First-principles data

According to HSE06 with spin-orbit coupling where it matters, averaged at 300 K, over all directions, Cu2GaAlSe4 [I-4] has a ⟨m_h*⟩ (HSE06) of 0.72 m0.
According to DFT-r2SCAN, the SnAu6Pd12 (21-31) surface [R-3] has a surface energy γ of 1.42 J/m².
At the DFT-r2SCAN level, CuMgAs [Pnma] shows a formation energy of -0.43 eV atom⁻¹.
At the DFT-r2SCAN level, PtNdSb [P63mc] shows a volumetric mass density of 10.46 g/cm^3, a decomposition energy ΔE_d (compound minus competing phases) of 38 meV per atom and a total density of states (TDOS) at E_F of 0.25 per eV per atom.